Computed values

According to r2SCAN+rVV10, PbTiOF4 (C2) has an E_form of -3.14 eV/atom.
At the DFT (r2SCAN) level, Ti₃ReC₄ (R-3m, #166) shows an E_form of -0.61 eV/atom.
At the DFT (r2SCAN) level, MgHf (P4/nmm, #129) shows an E_form of -0.01 eV/atom.
At the optB86b-vdW level, Li₉Cu₄Cl₇ (Cmmm, #65) shows an E_form of -1.35 eV/atom.